{"compound": "w-aluminum nitride", "system": "complex formed by a Ca-for-Al substitution and a N vacancy (Ca_Al–V_N), charge -1, spin 1/2, about C1 symmetry, nucleus: Al with 3 N at 1.88 to 1.94 Å, 3.17 Å from the atom with the most spin", "method": "PBEsol on HSE06 geometries", "remark": "the isotropic part lacks core polarization", "isotropic ²⁷Al hyperfine coupling a [MHz]": 111, "axial ²⁷Al hyperfine coupling b (A∥ = a + 2b) [MHz]": 10.2}
{"compound": "θ-Al2O3", "space_group": "C2/m", "system": "vacancy of O next to a vacancy of O, charge +1, spin 1/2, on the O site with 3 Al at a mean 1.83 Å and the O site with 3 Al at a mean 1.79 Å, about C1 symmetry, nucleus: Al with 5 O at 1.83 to 1.96 Å, 3.23 Å from the atom with the most spin", "method": "PBEsol on HSE06 geometries", "remark": "this charge is never the stable one; the isotropic part lacks core polarization", "isotropic ²⁷Al hyperfine coupling a [MHz]": 34.9, "axial ²⁷Al hyperfine coupling b (A∥ = a + 2b) [MHz]": 3.30}
{"compound": "HZO", "space_group": "Pc", "system": "complex formed by an Al-for-Hf substitution and a N-for-O substitution (Al_Hf–N_O), polar orthorhombic phase, Hf and Zr in alternate (001) planes, charge -1, spin 1/2, on the O site with 2 Hf and 1 Zr at a mean 2.11 Å, about C1 symmetry, nucleus: Al with 5 O at 1.91 to 2.06 Å and 1 N at 1.97 Å, part of the defect, 1.97 Å from the atom with the most spin", "method": "HSE06", "remark": "this charge is never the stable one; the isotropic part lacks core polarization", "isotropic ²⁷Al hyperfine coupling a [MHz]": -36.4, "axial ²⁷Al hyperfine coupling b (A∥ = a + 2b) [MHz]": 0.89}